Computed values

BiCa$_4$SbO in I4mm by PBEsol → mean electron effective mass 0.21 m_e
MgCd4O5 in I-4 by PBEsol (remark: doubtful: the gap is so narrow that the bands may be inverted) → mean electron effective mass 0.06 m_e